First-principles data

Ca2FePdO6 (space group C2/m)
functional: r2SCAN+U
Drude plasma energy ħΩ_p: 1.33 eV
root-mean-square Fermi velocity: 1.37 ×10⁵ m/s
ρ0λ product: 43.7 ×10⁻¹⁶ Ω m²
minimum unscreened plasma frequency: 1.17 eV
maximum plasma frequency: 1.54 eV
product of bulk resistivity and mean free path (ρ0λ) along the optimal axis: 35.0 ×10⁻¹⁶ Ω m²

Mg4Ir7Ge6 (space group Im-3m)
functional: r2SCAN
Drude plasma energy ħΩ_p: 2.64 eV
root-mean-square Fermi velocity: 3.10 ×10⁵ m/s
ρ0λ product: 25.3 ×10⁻¹⁶ Ω m²

Ba2Zn2Si (space group C2/m)
functional: r2SCAN
Drude plasma energy ħΩ_p: 2.07 eV
root-mean-square Fermi velocity: 3.11 ×10⁵ m/s
ρ0λ product: 38.7 ×10⁻¹⁶ Ω m²
minimum unscreened plasma frequency: 1.40 eV
maximum plasma frequency: 2.40 eV
product of bulk resistivity and mean free path (ρ0λ) along the optimal axis: 30.8 ×10⁻¹⁶ Ω m²

Mn3Al (space group Pmmm)
functional: r2SCAN
Drude plasma energy ħΩ_p: 2.62 eV
root-mean-square Fermi velocity: 2.83 ×10⁵ m/s
ρ0λ product: 21.4 ×10⁻¹⁶ Ω m²
minimum unscreened plasma frequency: 1.38 eV
maximum plasma frequency: 3.93 eV
product of bulk resistivity and mean free path (ρ0λ) along the optimal axis: 10.1 ×10⁻¹⁶ Ω m²